DFT results

KNi2Te2 (space group Fmmm) / HSE06 (remark: doubtful: it relaxed to a cell whose proportions differ from the given one's by over 8%) / computed energy gap 0.00 eV
LaNiSb2 (space group P4/nmm) / LDA / electronic DOS in a window of about ±0.4 eV centered on the Fermi energy 0.624 states/eV per atom
GaAl6As6Sb (space group Cm), neutral H interstitial, 42-atom cell, from the pure elements / SOGGA (remark: doubtful: it includes the strain energy of another functional's geometry) / ΔEf 1.29 eV
(110) Ir3Co4Pt surface (space group P4mm), slab thickness = 5.6 Å / r²SCAN / total magnetic moment per atom 1.36 μB per atom